Computed values

## F<sub>6</sub>K<sub>2</sub>NiTl in R-3
r2SCAN+U results
mean Bader basin volume (K): 19.4 Å³
mean Bader basin volume (Tl): 20.6 Å³
mean Bader basin volume (Ni): 8.9 Å³
mean Bader basin volume (F): 15.2 Å³

## Na<sub>3</sub>P<sub>3</sub>O<sub>6</sub>N<sub>3</sub>H<sub>3</sub>·H<sub>2</sub>O in C2
r²SCAN results
mean Bader basin volume (Na): 8.7 Å³
mean Bader basin volume (P): 3.2 Å³
mean Bader basin volume (O): 17.9 Å³
mean Bader basin volume (N): 15.9 Å³
mean Bader basin volume (H): 2.2 Å³

## PtSi<sub>2</sub> in Pnnm
r²SCAN results
mean Bader basin volume (Pt): 21.1 Å³
mean Bader basin volume (Si): 13.4 Å³

## Ac<sub>2</sub>CdO<sub>6</sub>Zr in P2<sub>1</sub>/c
r²SCAN results
mean Bader basin volume (Cd): 13.9 Å³
mean Bader basin volume (Ac): 21.4 Å³
mean Bader basin volume (Zr): 9.9 Å³
mean Bader basin volume (O): 14.1 Å³

## Ba<sub>7</sub>La in Fm-3m
r²SCAN results
mean Bader basin volume (Ba): 56.3 Å³
mean Bader basin volume (La): 95.0 Å³

## MgPdAgAl in F-43m
r²SCAN results
mean Bader basin volume (Mg): 5.4 Å³
mean Bader basin volume (Pd): 24.7 Å³
mean Bader basin volume (Ag): 22.4 Å³
mean Bader basin volume (Al): 10.5 Å³

## diaspore (aluminum oxide hydroxide) in Pnma
r²SCAN results
mean Bader basin volume (Al): 3.2 Å³
mean Bader basin volume (O): 12.5 Å³
mean Bader basin volume (H): 1.3 Å³

## Rh<sub>2</sub>TiV in Amm2
r²SCAN results
mean Bader basin volume (Ti): 9.3 Å³
mean Bader basin volume (V): 10.1 Å³
mean Bader basin volume (Rh): 18.6 Å³